Simulation summary

formula  symmetry  method  result
Y3Te2S  #12  r²SCAN+rVV10  EFG tensor eigenvalue V_zz for S -0.38 ×10²¹ V/m²; electric field gradient asymmetry η at the sulfur nucleus 0.46; absolute value of eQV_zz/h at the sulfur nucleus 0.642 MHz; highest NQR transition frequency for S 0.332 MHz
BeCaAsH  #166  r2SCAN meta-GGA  m_h* (ab plane) 0.35 m0; hole effective mass along c 0.86 m0
Sc4GeSe2  Cmcm  r2SCAN meta-GGA  Sc–Se nearest-neighbor distance 2.61 Å; Sc–Ge nearest-neighbor distance 2.70 Å
Ba5Mg2Zn  Pbam  r2SCAN meta-GGA  shear modulus 8.0 GPa; Young's modulus (Y) 20.1 GPa; Poisson's ratio 0.26; volumetric mass density 3.72 g/cm3; bulk modulus −V(∂P/∂V) 13.6 GPa; A_U 0.17